Simulation summary

1. TlSnF3 (R-3, No. 148): r2SCAN+rVV10 ρ_calc 6.44 g/cm^3, ΔE vs. competing phases 19 meV per atom, energy of cohesion 3.93 eV/atom
2. UCoGe (Pnma, No. 62): r²SCAN ρ_calc 11.60 g/cm^3, ΔE vs. competing phases -49 meV per atom, energy of cohesion 5.09 eV/atom, density of states at the Fermi energy 0.48 per eV per atom
3. Ca6La3C (R-3m, No. 166): PBE ρ_calc 3.01 g/cm^3, ΔE vs. competing phases 24 meV per atom, energy of cohesion 3.21 eV/atom, density of states at the Fermi energy 1.13 per eV per atom
4. BaTiS3 (Cc, No. 9): r2SCAN+rVV10 ρ_calc 4.08 g/cm^3, ΔE vs. competing phases -26 meV per atom, energy of cohesion 5.25 eV/atom
5. CsCl-type NiBe, no spin: r²SCAN ρ_calc 6.48 g/cm^3, energy of cohesion 4.69 eV/atom, density of states at the Fermi energy 0.53 per eV per atom [measured: NiBe (Pm-3m): density = 6.252 g/cm³ (X-ray density)]
6. CeIr2Sn2 (P4/nmm): r²SCAN ρ_calc 11.71 g/cm^3, energy of cohesion 5.58 eV/atom, density of states at the Fermi energy 0.56 per eV per atom
7. Li3Ni6BeB2 (R-3m, No. 166): r²SCAN ρ_calc 5.16 g/cm^3, energy of cohesion 4.25 eV/atom, density of states at the Fermi energy 0.43 per eV per atom
8. Li3CeAs2 (P-3m1, No. 164): r²SCAN ρ_calc 4.56 g/cm^3, ΔE vs. competing phases -20 meV per atom, energy of cohesion 3.56 eV/atom
9. BeB2O4 (Cc, No. 9): r²SCAN ρ_calc 3.16 g/cm^3, energy of cohesion 6.61 eV/atom
10. HgVO3 (C2/m): r²SCAN ρ_calc 6.42 g/cm^3, ΔE vs. competing phases 12 meV per atom, energy of cohesion 4.60 eV/atom
11. HgNiF6 (R-3m): r²SCAN ρ_calc 6.72 g/cm^3, ΔE vs. competing phases 43 meV per atom, energy of cohesion 2.95 eV/atom
12. Na2HgSe2 (Ibam, No. 72): r2SCAN+rVV10 ρ_calc 5.22 g/cm^3, energy of cohesion 2.52 eV/atom
13. Ni6SnSe2 (I4mm): r²SCAN ρ_calc 8.37 g/cm^3, ΔE vs. competing phases 49 meV per atom, energy of cohesion 4.22 eV/atom, density of states at the Fermi energy 0.52 per eV per atom
14. CuNiO(SO4) (C2/m, No. 12): r2SCAN+U ρ_calc 4.05 g/cm^3, ΔE vs. competing phases 56 meV per atom
15. B2 ScRh: r²SCAN ρ_calc 7.42 g/cm^3, ΔE vs. competing phases -317 meV per atom, density of states at the Fermi energy 0.271 per eV per atom
16. Li3BeBrF4 (R3m): r²SCAN ρ_calc 2.47 g/cm^3